Calculations on a surface Si atom (bonded to 3 O, and to S of the adsorbate; 1.2 Å below the adsorbate-free surface's top heavy atom) beside adsorbed atomic S on α-cristobalite SiO2(101) with 4.9 single silanols per nm² (coverage 0.61 per nm²) with PBEsol ΔSCF on r2SCAN+rVV10 geometries (remark: its lab check passed, but had no case like this; at best metastable, as a reacted form is lower; a bond of the surface opens) yield an E$_{B}$(Si 2p3/2) (adsorbate-free surface E$_{vac}$ = 0, calibrated to one experimental line) of 107.97 eV and a Si 2p3/2 relative binding energy (substrate line set to zero) of -0.43 eV. Calculations on a surface Si atom (bonded to 3 Si, and to I of the adsorbate; 1.9 Å below the adsorbate-free surface's top heavy atom) beside reacted HfI4 (split into ClHfI3 (with Cl from the slab, with no bond to the surface) and I (on Si)) on Si(100)-(2×1), with one Cl on each dimer atom (coverage 0.85 per nm²) with r2SCAN ΔSCF on r2SCAN+rVV10 geometries (remark: its lab check passed, but had no case like this; other products may be lower) yield an E$_{B}$(Si 2p3/2) (adsorbate-free surface E$_{vac}$ = 0, calibrated to one experimental line) of 105.56 eV, a Si 2p3/2 relative binding energy (substrate line set to zero) of 0.63 eV, an initial-state contribution to the Si 2p3/2 core-level shift relative to the substrate peak of 0.52 eV and a relaxation contribution to the Si 2p3/2 chemical shift with respect to the substrate peak of 0.11 eV. With r2SCAN ΔSCF on r2SCAN+rVV10 geometries, we obtain for a surface Si atom (bonded to 4 Ni and Si, and to Si of the adsorbate; 0.2 Å above the adsorbate-free surface's top heavy atom) beside reacted SiMe3F (split into C3H9Si (on Si) and F (on Si)) on bare NiSi (010) substrate (Pnma axes, b < a, c) (coverage 0.89 per nm²) (remark: its lab check passed, but had no case like this; the thin slab distorts; the surface is metastable, as it has a lower form; other products may be lower) a Si 2p3/2 core-level binding energy relative to E$_{F}$ (calibrated against one experimental peak) of 98.89 eV, a Si 2p3/2 relative binding energy (substrate line set to zero) of -0.68 eV, an initial-state contribution to the Si 2p3/2 core-level shift relative to the substrate peak of -0.68 eV and a relaxation contribution to the Si 2p3/2 chemical shift with respect to the substrate peak of 0.00 eV. With HSE06 ΔSCF on r2SCAN+rVV10 geometries, we obtain for a surface Si atom (bonded to 3 N, and to O of the adsorbate; 1.4 Å below the adsorbate-free surface's top heavy atom) beside reacted HCHO (turned into CH4NO (with NH2 from the slab, on Si)) on β-Si3N4(0001) with 6.0 NH2 and 6.0 NH per nm² (coverage 0.67 per nm²) (remark: its lab check passed, but had no case like this; other products may be lower) an E$_{B}$(Si 2p3/2) (adsorbate-free surface E$_{vac}$ = 0, calibrated to one experimental line) of 105.03 eV and a Si 2p3/2 relative binding energy (substrate line set to zero) of 0.35 eV.